Simulation summary

With LDA, we obtain for neutral V_Ba in orthorhombic perovskite barium titanate ((001)-oriented, in-plane biaxial strain of +2.4%, supercell size 30 atoms) (remark: doubtful: the moment doesn't fit the electron count, so bands are partly filled on this k-mesh) a total spin moment per cell of 1.71 μ_B and a largest on-site spin moment of 0.125 μ_B.
With PBEsol, we obtain for neutral Cu_S (4-fold site) in copper chromium disulfide (R3m) (28-atom simulation cell) a total spin moment per cell of 20.07 μ_B and a largest on-site spin moment of 2.777 μ_B.
With PBEsol, we obtain for neutral H_i in body-centered cubic silver phosphate (32-atom simulation cell) (remark: doubtful: the moment doesn't fit the electron count, so bands are partly filled on this k-mesh) a total spin moment per cell of 0.527 μ_B and a largest on-site spin moment of 0.057 μ_B.
With PBE+D3, we obtain for Cl_Se (site 4 of 7) in Al8SSe7 (P3m1) (substitution level 1/28) (remark: doubtful: the moment doesn't fit the electron count, so bands are partly filled on this k-mesh) a total spin moment per cell of 0.778 μ_B and a largest on-site spin moment of 0.130 μ_B.
Calculations on O_P in BaCd2P2 (P-3m1) (substitution level 1/12) with PBEsol (remark: doubtful: the moment doesn't fit the electron count, so bands are partly filled on this k-mesh) yield a total spin moment per cell of 0.778 μ_B and a largest on-site spin moment of 0.116 μ_B.
Calculations on Fe substituting for Al in ScAlN2 (Cm) (under +1.5% of biaxial strain in the (10-10) plane ({211} on the underlying cubic axes), 1 in 9) with PBE yield a total spin moment per cell of 5 μ_B and a largest on-site spin moment of 3.835 μ_B.
With PBE, we obtain for As_Se (next to 1 Hg and 3 Mg) in HgMgSe2 (R3m) (25% As-doped) (remark: doubtful) a total spin moment per cell of 0.102 μ_B and a largest on-site spin moment of 0.040 μ_B.
Calculations on neutral V_Al in AlN4Sc3 (Cmmm) (32-atom simulation cell) with PBE (remark: doubtful: the moment doesn't fit the electron count, so bands are partly filled on this k-mesh) yield a total spin moment per cell of 0.769 μ_B and a largest on-site spin moment of 0.134 μ_B.
Calculations on neutral V_In in corundum-type indium oxide (30-atom simulation cell) with PBEsol yield a total spin moment per cell of 2.999 μ_B and a largest on-site spin moment of 0.486 μ_B.
Calculations on neutral Li_i in Na3O3Sb (I-43m) (28-atom simulation cell) with mBJ yield a total spin moment per cell of 1 μ_B and a largest on-site spin moment of 0.025 μ_B.
Calculations on O_N (next to 1 Al, 2 Ga and 1 Sc) in Al2GaN4Sc (Pm) (12.5% oxygen, +1.6% biaxial epitaxial strain on (001), i.e. {10-10} referred to the hexagonal parent cell) with PBE (remark: doubtful) yield a total spin moment per cell of 0.196 μ_B and a largest on-site spin moment of 0.037 μ_B.
With PBE0, we obtain for Cd substituting for In in InGaS2 (P-6m2) (1 in 8) (remark: doubtful) a total spin moment per cell of 0.500 μ_B and a largest on-site spin moment of 0.070 μ_B.
Calculations on Sb substituting for Si in ScInSi2O7 (C2) (1 in 6) with PBE yield a total spin moment per cell of 0.999 μ_B and a largest on-site spin moment of 0.274 μ_B.
Calculations on Nb_Ti (site 1 of 2) in HfO8Ti3 (Cmmm) (substitution level 1/6) with PBEsol+U yield a total spin moment per cell of 1 μ_B and a largest on-site spin moment of 0.309 μ_B.
With rev-vdW-DF2, we obtain for neutral V_P in boron thiophosphate (I222) ((001)-oriented, in-plane biaxial strain of +2.4%, supercell size 36 atoms) a total spin moment per cell of 1 μ_B and a largest on-site spin moment of 0.147 μ_B.
Calculations on Pb_Ag in delafossite silver chromite (substitution level 1/7) with PBE (remark: not the ground state) yield a total spin moment per cell of 19.99 μ_B and a largest on-site spin moment of 2.762 μ_B.